Calculated properties

Compound  Symmetry  Functional  CIE L*  Color coordinate a*  CIE b*  C*_ab
LiTaIr2  Fm-3m  r²SCAN  77  9  14  17
HfCrGe  I4/mmm  r²SCAN  75  5  4  6
inverse perovskite Sc3AlN  -  r²SCAN  77  0.00  -4  4
Zr7Pt3  P63mc  r²SCAN  79  1  4  4
ZrTaC2  P4/mmm  r²SCAN  59  2  -9  10
Y3NiPt2Sn3  P-62m  r²SCAN  75  6  4  7
La3NiIn  C2/m  r²SCAN  81  0.00  3  3
Y2Ru3PtSi4  P-4m2  r²SCAN  75  -6  7  10
NiIr2Zn5  I4/mmm  r²SCAN  83  -2  11  11
Cu2Ag3Zn7  P2/m  r²SCAN  88  1  1  2
Ca2Mg6Ge3  P-62m  r²SCAN  77  -3  -2  3
La2Ag6Al9  P6/mmm  r²SCAN  82  1  4  4